At the DFT-r2SCAN level, an O atom (bonded to 2 Ga and 1 Zn at 1.80 to 2.37 Å) in amorphous oxide with a metal composition of In:Ga:Zn = 2:3:1 (defect-free, melt-quenched sample 3) (remark: such values missed their lab check; a learned potential made the glass; the sign means little, as η is near 1) shows a nuclear quadrupole coupling constant C_Q of ¹⁷O of -3.56 MHz and an asymmetry parameter of the nuclear quadrupole interaction of 0.91.
At the r²SCAN on r²SCAN+rVV10 geometries level, a surface Rh atom (bonded to 9 Rh, and to C of the adsorbate; 0.1 Å above the adsorbate-free surface's top heavy atom; one of 2 alike) beside intact adsorbed CpH on clean Rh(111) surface (adsorbed at an areal density of 1.01/nm²) shows a ground-state QTAIM charge of Rh of 0.04 e, a Bader charge on core-ionised Rh, counting the hole's positive charge of -0.08 e and an initial-state Rh 3d5/2 CLS range over like atoms (max − min) of 0.07 eV.
At the DFT-r2SCAN level, decohesion at a (0001) layer of palladium atoms substituting for ruthenium in hexagonal Ru (elemental ruthenium) (P63/mmc) (3.95 Pd atoms/nm² (1 per 4 primitive surface cells), charge-neutral supercell, cleaved between atomic layers 2.13 Å apart) (remark: not checked against measurements) shows a rigid ΔW_sep per Pd atom (doped minus pure crystal) of -0.96 eV, a peak tensile stress in unrelaxed cleavage of 36.2 GPa and a relative change in cohesive strength (peak traction) vs. the pure crystal of -8.6 %.
According to r²SCAN+rVV10, WCl5 on hydroxylated β-Ga2O3(010) carrying 5.8 on-top and 5.8 bridging OH groups per square nanometre (molecular adsorption, coverage 0.73 nm⁻²) (remark: a bond of the surface opens) has a shortest Cl-Ga bond length between adsorbate and surface of 2.46 Å, a shortest W-O bond length between adsorbate and surface of 1.76 Å, a shortest H···Cl hydrogen-bond distance (surface O-H donor) of 2.06 Å and a largest-magnitude change in W-Cl bond length on adsorption (signed) of 0.300 Å.
At the PBEsol ΔSCF on r²SCAN geometries level, the complex formed by Ga-site Al and Ga-site Ge in GaN (gallium mononitride) (charge +1, atom: Ge with 4 N at 1.88 to 1.89 Å, part of the defect) (remark: such values missed their lab check) shows a Ge 2p core-level binding energy shift relative to substitutional Ge on the Ga site in charge state +1 of 0.00 eV.
At the ωB97M-V/SMD//B3LYP-D4 with no outer waters level, aqueous-phase [GaF3(OH)(H2O)]− (trigonal bipyramidal, S = 0) shows a lowest Ga–F WBI of 0.51, a maximum Ga–F Wiberg bond index of 0.53, a WBI(Ga–OH) of 0.67 and a Wiberg bond index (WBI) of the Ga–water bond of 0.23.
According to r²SCAN+rVV10, Sc,P co-doped antipolar orthorhombic Pbca Hf0.5Zr0.5O2 with 9.38% Sc and 9.38% P on the cation sites (relaxed lattice parameters and positions (zero stress), one Hf13Zr13Sc3P3O64 SQS, no configurational averaging) has a Bader charge of Sc (average) of 2.13 e, a Bader charge of Hf (average) of 2.73 e, a Bader charge of Zr (average) of 2.68 e, a Bader charge of P (average) of 3.80 e and a Bader charge of O (average) of -1.38 e.
According to r²SCAN+rVV10, scandium- and phosphorus-codoped HfO2, space group Pbcn (No. 60), cation-site fractions 9.38% Sc and 9.38% P (relaxed lattice parameters and positions (zero stress), one Hf26Sc3P3O64 SQS, no configurational averaging) has an effective coordination number of Sc of 5.4, an average first-shell bond length of Sc of 2.083 Å, an effective coordination number of Hf of 5.7, an average first-shell bond length of Hf of 2.073 Å, an effective coordination number of P of 5.8 and an average first-shell bond length of P of 1.741 Å.
According to rev-vdW-DF2, an ordered monolayer of the phosphonic acid C6H7O3P (R-PO(OH)2 → RPO3H* + ½ H2, R = phenyl) on bare Ir(111) (5.24 molecules per nm², 2 per cell) (remark: not checked against measurements; a thicker slab probably binds a little more strongly) has a SAM formation energy per molecule vs the unfunctionalized surface and gas-phase precursor (negative if exothermic) of -1.55 eV and a ΔE_rxn per unit area (vs uncoated surface + gas, negative if exothermic) of -8.1 eV/nm².
At the r²SCAN+rVV10//rev-vdW-DF2 level, CH3CH(CH3)NCCH3* dissociation to CH3CH(CH3)NCCH2* and H* on NiSi(010) with mixed Ni/Si termination (indexed with b < a < c) (remark: not checked against measurements) shows a reaction energy E_rxn, non-interacting separate adsorbates of -0.10 eV.
According to r²SCAN+rVV10, Mg,Nb co-doped antipolar orthorhombic Pbca ZrO2 with 6.25% Mg and 12.5% Nb on the cation sites (relaxed lattice parameters and positions (zero stress), one Zr26Nb4Mg2O64 SQS, no configurational averaging) has an effective coordination number of Nb of 6.4, an average first-shell bond length of Nb of 2.043 Å, an effective coordination number of Zr of 6.8, an average first-shell bond length of Zr of 2.143 Å, an effective coordination number of Mg of 6.5 and an average first-shell bond length of Mg of 2.169 Å.
According to ωB97M-V//r²SCAN+rVV10, the etch step *HfF4 + HCl(g) → *HfF4-Cl + H (on 1 O), where Cl is shared with Hf (HCl splitting its H-Cl bond) on amorphous HfO2 with 6.7 F per nm² (at a site where one Hf atom starts bonded to O at 1.96, O at 2.03, O at 2.03, F at 2.16, F at 2.18, F at 2.25, F at 2.43 Å, 1.19 nm² cell) (remark: not checked against measurements; a barrierless path may exist; a higher saddle may lie on the way; one patch of a glass that a learned potential made; one site of one small amorphous model; other bonds change too; the product isn't quite the equation's; the saddle covers only a later part of the step; the saddle covers only part of the step; the saddle may be that of another motion; the surface is metastable, as it has a lower form) has a backward reaction barrier of 0.59 eV.